{"formula": "ferroelectric orthorhombic HfO2", "case": "Sr–N complex (Sr_Hf–N_O), charge 0, spin 1/2, on the O site with 3 Hf at a mean 2.10 Å, about C1 symmetry, nucleus: Hf with 7 O at 2.02 to 2.34 Å, 2.97 Å from the atom with the most spin", "xc": "DD-PBE0 on HSE06 geometries", "remark": "the electron may be partly the host's own; the isotropic part lacks core polarization", "isotropic hyperfine coupling constant of ¹⁷⁷Hf [MHz]": 11.2, "¹⁷⁷Hf dipolar HFC A_dip (A∥ = A_iso + 2A_dip) [MHz]": 1.74}